Simulation summary

formula & theory & remark & result & measured \\
\hline
trigonal CaMg2Sb2(0001)/tetragonal CuGaSe2(110) interface & r2SCAN+rVV10 & - & work of separation per unit area 0.700 J m-2; minimum atom–atom distance between film and substrate 2.51 Å; interfacial dipole shift -1.29 eV & - \\
hexagonal Ti2InN(0001)/hexagonal WN(0001) interface & r2SCAN+rVV10 & - & work of separation per unit area 6.41 J m-2; minimum atom–atom distance between film and substrate 2.55 Å; ΔΦ (Ti2InN relative to WN) -0.471 eV & - \\
tetragonal Ga2AsP(100) [zincblende (110)]/tetragonal CuInS2(110) interface & r2SCAN+rVV10 & - & work of separation per unit area 1.66 J m-2; minimum atom–atom distance between film and substrate 2.24 Å; interfacial dipole shift -0.0508 eV & - \\
hexagonal BeO(11-20)/orthorhombic Si2N2O(010) interface & r2SCAN+rVV10 & - & work of separation per unit area 2.67 J m-2; minimum atom–atom distance between film and substrate 1.65 Å; interfacial dipole shift -1.14 eV & - \\
cubic CoSi2(110)/rock-salt HoAs(100) interface & r2SCAN+rVV10 & - & work of separation per unit area 1.64 J m-2; minimum atom–atom distance between film and substrate 2.50 Å; ΔΦ (CoSi2 relative to HoAs) 0.968 eV & - \\
SrMoO4(112) covered by Fe(110) & r2SCAN+rVV10 & this method failed a lab check: a work of adhesion's change between two substrates & interface separation energy 1.11 J m-2; work of adhesion Wad (at most 2γ_metal) 1.11 J m-2; Young's contact angle 128 degrees & - \\
fcc Ag(110)/wurtz-stannite Cu2CdSiS4(010) interface & r2SCAN+rVV10 & this method failed a lab check: work of separation & work of separation per unit area 0.824 J m-2 & - \\
ZrN(001) covered by CuPd(110) & r2SCAN+rVV10 & - & interface separation energy 2.94 J m-2; work of adhesion Wad (at most 2γ_metal) 2.94 J m-2; Young's contact angle 59.5 degrees; interfacial distance 2.37 Å & - \\
cubic ScS(100)/rock-salt MgO(100) interface & r2SCAN+rVV10 & this method failed a lab check: work of separation & work of separation per unit area 0.496 J m-2 & - \\
I41/amd Sn(110) on P4/mbm Mo3B2(110), fit 2 & r2SCAN+rVV10 & - & work of separation per unit area 2.93 J m-2; minimum atom–atom distance between film and substrate 2.73 Å; ΔΦ (Sn relative to Mo3B2) -0.368 eV & - \\
AlB2-type ThNi2(10-11)/hexagonal CaTa4O11(11-20) interface & r2SCAN+rVV10 & this method failed a lab check: work of separation & work of separation per unit area 2.24 J m-2 & - \\
baddeleyite-type ZrO2(−111) covered by Co(0001) & r2SCAN+rVV10 & this method failed a lab check: a work of adhesion's change between two substrates & interface separation energy 1.41 J m-2; work of adhesion Wad (at most 2γ_metal) 1.41 J m-2; Young's contact angle 117 degrees & Co on ZrO2: work of adhesion 0.95 J/m² (liquid metal) \\